First-principles data

At the HSE06 level, Re(Hf) in ordered Hf0.5Zr0.5O2 [P-1, #2] (alloy with an ordered atomic arrangement) (remark: spin-orbit coupling matters here, and is left out; less sure for a partly filled d or f shell; the host's gap may be too narrow) shows a transition level above valence band (0/-1) of 4.62 eV, a transition level below conduction band (0/-1) of 0.83 eV, a transition level above valence band (-1/-3) of 5.03 eV and a transition level below conduction band (-1/-3) of 0.42 eV. According to r2SCAN, bulk SiGe (F-43m) in which S substitutes for 6.25% of the Ge (N_S = 1.5×10²¹ cm⁻³) (neutral dopants arranged periodically in an ordered alloy, cell fixed to the undoped r2SCAN cell) (remark: not checked against measurements) has a mean linear lattice strain if the cell were freed of -0.027 %, a linear lattice strain per dopant density of -0.18 Å³ and a computed change in the band gap from the dopants' lattice strain alone of -0.001 eV. According to r2SCAN+rVV10//rev-vdW-DF2, the reaction Ni(CH2CHCH2)2* → Ni(CH2CHCH2)(CH2CHCH)* + H* on Si-terminated NiSi2(111) precovered with 2.6 N(CH3)2 per nm² (1.15 nm² cell) (remark: the same calculation in rev-vdW-DF2 missed its lab check on clean surfaces' barriers) has an activation barrier from the adsorbed reactant of 1.23 eV, an energy of the transition state relative to the gas-phase reactant of -1.13 eV and an energy of the transition state less that on the clean surface, both relative to the gas of 0.66 eV. At the r2SCAN level, the recoil ejection of Cl from the surface of H/Si(110) (initially one H atop each surface Si) with 3.2 × 10¹⁴ cm⁻² of added HCl (chlorine at the very top of the slab, attached through 1 Cl–Si bond, recoiling perpendicularly outward, 0 K, 1.25 nm² cell) shows a length of its Cl-Si bond to the surface (before the kick) of 2.05 Å and a Bader charge of the kicked Cl (before the kick) of -0.74 e. According to HISS, an As–As bonded As dangling bond with two further Ga back-bonds, close to the Al2O3-on-As-terminated GaAs(001) interface (1.6 Å into the GaAs from interface 2, the lower As-terminated (001) face of GaAs against Al2O3, total charge 0, reaction: As-H → H in one of that atom's back bonds) (remark: one path at one site in one model; the bonds that change differ from those named; the reactants have a lower arrangement; not checked against measurements) has a forward barrier of 0.77 eV and a reaction energy (final less initial state) of -0.62 eV. According to r2SCAN+rVV10, an unsaturated bond on a Ga atom bonded to three N atoms, close to the interface of SiO2 on the polar faces of Al0.25Ga0.75N (0.6 Å into the Al0.25Ga0.75N from interface 1, the metal face, (0001), of Al0.25Ga0.75N against SiO2, total charge 0, reaction: among the atoms of Ga-H + H2O, a step that breaks Ga-H and O-H and forms Ga-O and H-H) (remark: one path at one site in one model; a more direct path may be much lower; not checked against measurements) has a forward barrier of 1.03 eV and a reverse barrier of 0.06 eV. According to PBEsol, diffusion of the pair of substitutional Sb and a vacancy on Si sites along the coincidence interface of C54 TiSi2(001) with Si-terminated 3C-SiC(111) (3:7 commensurate surface cells, twist angle 10.7°, in-plane strains of 1.6% and 1% in SiC, axes chosen so that a < b < c) (remark: the same calculation in r2SCAN missed its lab check; an idealized interface) has a migration barrier (along [110]) of 1.95 eV, a migration barrier (in the plane, perpendicular to [110]) of 1.95 eV, a migration barrier in the easiest direction minus the bulk's of 0.94 eV and a migration barrier in the easiest direction minus the bulk's, plus the segregation energy of -1.09 eV. At the HSE06//r2SCAN+rVV10 level, β-Si3N4(0001) terminated by 6.0 OH and 6.0 NH per nm², after substitution of 0.7 OH per nm² by Br (1.50 nm^2 surface supercell) (remark: the starting surface has a lower form) shows a highest occupied level of the slab's upper half (relative to vacuum) of -7.37 eV and a lowest unoccupied level of the slab's upper half (relative to vacuum) of -1.27 eV. At the r2SCAN + harmonic transition-state theory level, an additional O atom in a-TaC (averaged over cells, tunneling neglected) (remark: not checked against measurements; the glass itself settled at a site, which makes this unsure; a most stable site has a host atom moved to another place, and a lower one may have been missed; a site's energy may be too low, if the glass itself settled; for H in metallic glasses such barriers are mostly above the measured ones; a learned potential made the glass; may be off by several orders of magnitude) shows a log10 of the diffusivity in m²/s (25 °C) of -66.5, a log10 of the diffusivity in m²/s (100 °C) of -54.5 and a log10 of the diffusivity in m²/s (400 °C) of -33.2. According to PBEsol on HSE06 geometries, the N(O)–Si(La) complex in A-lanthanum(III) oxide (charge +3, spin 1/2, on the O site with 4 La at a mean 2.39 Å, about C1 symmetry, nucleus: O with 5 La at 2.41 to 2.99 Å, 3.13 Å from the atom with the most spin) has an isotropic ¹⁷O hyperfine coupling a of -5.46 MHz, an axial ¹⁷O hyperfine coupling b (A∥ = a + 2b) of -6.19 MHz, a quadrupole coupling eQVzz/h of ¹⁷O of 0.89 MHz and a net spin on the atom (in its Voronoi cell) of 0.041 electrons. At the r2SCAN+rVV10 level, the reaction H2 → H* + H* (dissociative adsorption) on bare wurtzite ZnO(10-10) (slab area 1.34 nm² per cell) (remark: not checked against measurements; a product with both H on O may be much lower) shows a reaction energy (from the separated reactants to the product) of -0.42 eV. According to HSE06, an O vacancy holding one H (charge 0; as H on metal; the missing O was bonded to 1 In, 1 Ga and 2 Zn; nearest metals Ga at 1.8 Å, Zn at 1.9 Å, Zn at 2.2 Å, In at 2.4 Å and Zn at 3.4 Å) in amorphous InGaZnO4 (cooled at 270 K/ps) (remark: not checked against measurements; a learned potential made the glass; it may ionize in a larger cell) has an energy relative to the mean of the two neighbouring charge states (positive if this form is never stable) of 0.92 eV.